With HSE06 on r²SCAN geometries, we obtain for a Zn atom (bonded to 4 O; 3.57 Å from the defect) at an O vacancy (charge 0; the missing O was bonded to 1 Ga and 2 Zn; nearest metals Zn at 1.8 Å, Zn at 2.4 Å, Ga at 3.5 Å, Zn at 3.6 Å and Zn at 3.6 Å) in amorphous-phase InGaZnO4 (remark: such values missed their lab check; a learned potential made the glass; it may ionize in a larger cell; includes a lasting rearrangement of the glass) a C_Q(⁶⁷Zn) of 25.5 MHz.